Simulation summary

Q: What does r2SCAN give for tetragonal Hf2Ni2Ir2ZnAl in P-4m2?
A: The density of electronic states at ε_F is 0.46 per eV per atom.